## Ni3Sn [P63/mmc]
DFT (r2SCAN) results
density of states within about 0.4 eV of the Fermi level: 0.719 states/eV per atom